Computed values

Compound	Space group	Functional	Energy above the other structure by the RPA [meV per atom]
CaY2O4	Pnma	the RPA on two polymorphs (on r2SCAN's orbitals)	-3